Computed values

At the r2SCAN+rVV10 level, RbUOS2 (P21/m) shows a magnetic moment of 0.0 μB/atom.
According to r2SCAN+rVV10, C10H12O14Y2 (P-1) has a ∂Eg/∂p of 21.0 meV/GPa, a calculated band gap volume deformation potential of -0.44 eV, a calculated derivative of the smallest direct gap with respect to ln V of 0.04 eV and a bulk modulus of 20.8 GPa.